Computed values

Mg substituting for Al at the Σ5 (210)[001] symmetric tilt grain boundary in L12 Al3Sc, substituting for Al 2.9 Å from the boundary plane, one solute atom per 1.12 nm² by r2SCAN meta-GGA (remark: not checked against measurements) → E_seg vs. substitutional solute in bulk Al3Sc (E_seg < 0: segregation favored) -0.19 eV